| Compound | System | Method | Remark | Result |
|---|---|---|---|---|
| Q³ α-cristobalite SiO2(101) surface (4.9 SiOH nm⁻²) | band of the Si-O stretch of OH bonded to Si (mixed with the motion of the slab's own bonds; 2 modes per cell) at the reacting site before the step O-HfCl3* + iPrOH → O-HfCl2(OiPr)* + HCl (earlier: HfCl4 binds at O-H and loses Cl as HCl), A_cell = 1.6 nm² | PBEsol | not checked against measurements; rough, from few k-points | I_IR per cell (in-plane, x + y) 160 km/mol |
| amorphous InGaZnO4 slab bearing 6.9 OH per square nanometer of surface | band of the O-H stretch of hydrogen-bonded OH bonded to two Zn (the higher in wavenumber of 2 such; one mode per cell) at the reacting site after the step O-MoO2Cl* + H2O → O-MoO2(OH)* + HCl (earlier: MoO2Cl2 binds at O-H and loses Cl as HCl), A_cell = 1.2 nm² | PBEsol | not checked against measurements; one small patch, and a learned potential made the glass; the product may have lower forms | IR intensity per cell from the dynamic dipole normal to the surface 32 km/mol |
| β-Si3N4(0001) (NH2: 6.0 nm⁻², NH: 6.0 nm⁻²) | band of the rock of NH2 bonded to Si (2 modes per cell) at the reacting site before the step N-HfCl(NH2)2* + NH3 → N-Hf(NH2)3* + HCl (earlier: HfCl4 binds at N-H and loses Cl as HCl, then NH3 replaces the grafted group's Cl with NH2, releasing HCl (twice)), A_cell = 1.5 nm² | PBEsol | not checked against measurements | IR intensity per cell from the dynamic dipole normal to the surface 4.2 km/mol |
| bare Ru(0001) | band of the antisymmetric stretch of H bonded to Ru and Si (mixed with the symmetric stretch of H bonded to Ru and Si; bend of SiH bonded to three Ru; one mode per cell) at the reacting site before the step Cl* + SiH3* → SiH3Cl (earlier: SiH3Cl dissociates at its bond to Cl), 1.0 nm² cell | r²SCAN+rVV10 | not checked against measurements | IR intensity per cell from the dynamic dipole normal to the surface 1.3 km/mol |
| Si(001)-(2×1):H surface (termination intact outside the sites involved) | band of the O-H stretch of OH bonded to Si (one mode per cell) at the reacting site after the step H2O(g) → OH* + H* (at the two atoms of one dimer (bare Si and bare Ge)), A_cell = 2.4 nm² | PBEsol | not checked against measurements; the product may have lower forms | IR intensity per cell from the dynamic dipole normal to the surface 6.8 km/mol |
| aminated monoclinic-phase HfO2(001) surface with 3.8 nm⁻² bridging NH2 plus 3.8 nm⁻² bridging OH | band of the O-H stretch of hydrogen-bonded OH bonded to three Hf (one mode per cell) at the reacting site after the step N-H* + HfCl4 → N-HfCl3* + HCl, A_cell = 1.1 nm² | r²SCAN+rVV10 | not checked against measurements; the product may have lower forms | IR intensity per cell from the dynamic dipole normal to the surface 2.4 km/mol |
| adsorbate-free (0001) surface of the α polymorph of Al2O3 | band of the rock of CH3 bonded to Si (mixed with the Si-C stretch of CH3 bonded to Si; antisymmetric Si-C stretch of CH3 bonded to Si; the 4th highest in wavenumber of 4 such; 2 modes per cell) at the reacting site after the step SiMe3Cl → SiMe3* + Cl*, A_cell = 1.4 nm² | rev-vdW-DF2 | not checked against measurements; other bonds also changed, which the equation doesn't show; the product may have lower forms | IR intensity per cell from the dynamic dipole normal to the surface 1.0 km/mol |